r2SCAN gives an Al interstitial (Al_{i}) in wurtzite aluminum nitride (P63mc) (N↑ − N↓ equivalent to 1 μB at q = 0 and 0 μB at q = -1, higher-lying local minimum at q = -1) (remark: such barriers missed their lab check, and real ones can be far lower) a classical capture barrier from the configuration-coordinate curves (electron capture at charge 0) of 0.13 eV and a Marcus capture barrier (electron capture at charge 0) of 0.13 eV.